At the HSE06 level, a N substitutional on O (NO) in tetragonal GeO2 (lowest formation energy configuration for each q) (remark: not checked against measurements) shows a minimum principal component of the elastic dipole tensor, charge state -1, Fermi level at the valence band maximum (positive for expansion) of 2.4 eV, a second-largest principal value of the elastic dipole tensor Pij at q = -1 with the Fermi level at the valence band edge (positive sign for expansion) of 5.0 eV and a P1 in the -1 charge state for EF = Ev (elastic dipole principal values ordered P1 ≥ P2 ≥ P3, positive for dilatation of the crystal) of 6.4 eV.
At the ωB97M-V/SMD//B3LYP-D4 level, the aqueous Ga–O cleavage intermediate of Ga(OH)2(H2O)-OGa(OH)2(H2O) (cluster model for Ga2O3) with NH3 as the attacking reagent (3 further explicit waters, etchant at 1 mol/L, a path on which the metal first binds the new group; at this point: with the bond whole and a new group other than water on the metal) shows a Wiberg bond index (WBI) for the Ga-O bond to the departing group of 0.52, a net atomic charge of the gallium centre from intrinsic atomic orbitals of 1.40 e, a partial charge on the leaving oxygen from intrinsic atomic orbital analysis of -0.84 e and a Wiberg bond index of the newly formed Ga–N bond of 0.48.
According to r2SCAN, Zn at the coincidence interface of Cu(111) with bcc Ta(110) (one solute atom per 0.78 nm², matched at 14:10 surface cells, rotated by 10.2°, Ta strained by 3.1% and -2.7%) (remark: this method missed its lab check; an idealized interface, with no sites tried inside the Ta; the conductor would break within itself first) has a change in ideal work of separation per segregant atom, Rice-Wang thermodynamic model, segregant on the Cu fracture surface (negative if embrittling) of -0.17 eV and a Δ(2γ_int), solute on the Cu fracture surface of -0.04 J m-2.
At the r2SCAN level, a Zn atom (bonded to 4 O; 3.73 Å from the defect) at an O vacancy holding two H (charge 0; as two H on metals; the missing O was bonded to 2 In and 1 Ga; nearest metals Ga at 1.8 Å, In at 2.3 Å, In at 2.4 Å, Ga at 3.2 Å and Ga at 3.4 Å) in amorphous InGaZnO4 with a low mass density of 5.24 g cm⁻³ (remark: not checked against measurements; a learned potential made the glass; with the core hole its sign may differ) shows an initial-state Zn 1s core-level shift (CLS) from the mean Zn binding energy in the defect-free film of 0.18 eV and an initial-state ΔBE(Zn 1s) vs. the same atom without the defect of 0.18 eV.
According to ωB97M-V//ωB97X-D3(BJ), the gas-phase dissociation EtSH⁻ (in loosely held pieces) → CH2CH2SH⁻ (as loosely held pieces) + H (parent molecule: ethanethiol) (remark: not checked against measurements; the ion is at best metastable) has a dissociation energy (T = 0 K) of 1.53 eV.
At the PBEsol ΔSCF on r2SCAN+rVV10 geometries level, an F atom (in F3Ge; bonded to Ge, and to Cu of the surface; one of 2 alike) of reacted GeF4 (split into F3Ge (on Cu) and F (on Cu)) on adsorbate-free Cu(111) (adsorption density 1.14 nm⁻²) (remark: not checked against measurements; other products may be lower) shows a F 1s core-electron binding energy shift (ΔCEBE) relative to F bound to Ge in an isolated GeF4 molecule once the adsorbate-free substrate's work function is added of -4.85 eV.
At the PBEsol + defect scattering theory level, an Al-site vacancy (VAl) in Pt2Al3 (P-3m1) (2d Wyckoff site of Al) (remark: not checked against measurements) shows a direction-averaged residual resistivity per atomic percent in the dilute limit of 12.7 μΩ cm per at.%.
At the PBEsol level, Sn_2 on clean distorted-cubic TaN(100) (most stable configuration found, no reaction with the surface) (remark: the same calculation in r2SCAN+rVV10 missed its lab check; a soft, vacancy-free slab, unlike the real crystal) shows an Eb/n relative to isolated adatoms (positive = attractive) of 0.04 eV and a binding energy of one atom to the rest of the adsorbed cluster, relative to an isolated adatom (positive if bound) of 0.09 eV.